Calculated properties

compound; space group; theory; remark; net magnetization [μB/atom]
CsLu(SO4)2; P-3m1; r²SCAN; -; 0.00
As2O3; Ima2; GGA-PBE; -; 0.00
AgGaSi2P4; Pm; HSEsol; -; 0.00
NaLiWO4; Cmcm; GGA-PBE; -; 0.00
Al2W2O9; I4/m; r²SCAN; -; 0.00
CrS; P4/nmm; r²SCANh; -; 0.00
Pb2MnTiO6; I4mm; r²SCAN; -; 0.00
Ir3In8; Pm-3m; GGA-PBE; -; 0.00
Cu2MgO4; I41/a; r²SCAN+rVV10; -; 0.00
LiTmAg3Al; R3m; r²SCAN; 4f moments left out; 0.00
ThNi5H6; P3m1; r²SCAN; -; 0.00
BaNi4BeAs3; Cmcm; r²SCAN; -; 0.00
Ta2O3I4; I41; r²SCAN; -; 0.00
CoIr5; P4/nmm; r²SCAN; -; 0.00
Li2TlFeO4; I-42m; r²SCAN; -; 0.00
Rb4NiO2I3; P-1; r²SCAN; -; 0.10